Simulation summary

Q: What does r²SCAN give for an O atom (bonded to 2 In and 1 Zn; 3.80 Å from the defect) at an O vacancy holding two H (charge +2; as one H on metal and a hydroxyl; the missing O was bonded to 2 In and 2 Zn; nearest metals In at 1.9 Å, In at 2.1 Å, Zn at 2.4 Å, Zn at 3.1 Å and Ga at 3.6 Å) in low-density amorphous structure of InGaZnO4 at 5.53 grams per cubic centimetre (remark: such values missed their lab check; a learned potential made the glass; the sign means little, as η is near 1)?
A: The ¹⁷O C_Q is 3.43 MHz and the asymmetry parameter of the nuclear quadrupole interaction is 0.98.